{"formula": "N vacancy with added O near the interface of SiO2 on Si3N4", "case": "in the amorphous SiO2, 1.1 Å away from interface 1", "xc": "TASK", "remark": "one site in one model; shallow levels aren't counted", "stable charge state at the VBM of amorphous Si3N4 [e]": 1, "q(E_F = E_CBM), a-Si3N4 [e]": -1}